{"compound": "BPSG dielectric containing three boron and two phosphorus atoms per 14 silicon atoms (represented by Si₂₈B₆P₄O₇₅)", "system": "reaction P-O + HCl → P-Cl + H-O of one molecule with one P-O bond, one P–O site (1.57 Å) chosen for a low transition state, P attacked and bonded to 4 O, O leaving and bonded to 1 P and 1 Si at 151° to the bond, measured in the product", "method": "r²SCAN+rVV10", "remark": "the glass is a bond-switching model", "Bader charge on the attacked P atom [e]": 3.58, "QTAIM charge of the leaving O atom [e]": -1.51, "Bader charge of the molecule-derived Cl [e]": -0.61, "Bader charge on the transferred H atom [e]": 0.70}